Within HSE06+D3, BiAs₅Sb₂Se₄Te₈ (Pm, No. 6) (remark: doubtful: the cells may differ in a second way, such as a distortion that only some of them made, so their differences needn't come from the stated change) is found to have a ΔH_mix relative to Bi₃SbSe₂Te₄ (R3m) and As₃SbSe₂Te₄ (R3m) of 11.12 meV per atom.